Compound  Symmetry  Method  Lattice thermal conductivity along the a axis at 300 K from the Boltzmann transport equation with r2SCAN [W/(m·K)]  Lattice contribution to the thermal conductivity along b at 300 K (Boltzmann transport, r2SCAN meta-GGA) [W/(m·K)]  c-axis lattice thermal conductivity at 300 K from the Boltzmann transport equation with r2SCAN [W/(m·K)]  Phonon mean free path at 50% cumulative lattice thermal conductivity at 300 K (BTE, r2SCAN) [nm]  Isotopically pure average lattice thermal conductivity at 300 K (r2SCAN, BTE) [W/(m·K)]  Four-phonon scattering fraction for heat-carrying modes at 300 K from the Boltzmann transport equation with r2SCAN [%]
orthorhombic CdSb2  Pna2_1, no. 33  r2SCAN+rVV10  2.79  2.91  3.19  137.2  2.98  15.2